Simulation summary

## sixth transition state in the aqueous cleavage of the Si-N bond of Si(NHSiH3)3-NH2 (a cluster model of silicon nitride) by HF with H3PO4, 3 further explicit waters, etchant at 1 mol/L, its parts already together, associative path; at this point: Si-N breaks
B3LYP-D4/C-PCM results
Si–N(leaving group) distance: 2.829 Å
absolute value of the imaginary frequency: 94 cm-1

## decomposition of adsorbed IrH(PF₃)₄ to adsorbed IrH(PF₃)₃ and adsorbed PF₃ on the Ir(111) surface
harmonic transition-state theory on RPBE//rev-vdW-DF2 results
remark: no saddle, as the path falls straight to the products; further bonds break past the saddle; the reactant is unbound in this method, so this means little
log10 kf(200 °C) in s⁻¹: 0.9
log10 kf(300 °C) in s⁻¹: 2.7
log10 kf(400 °C) in s⁻¹: 4.1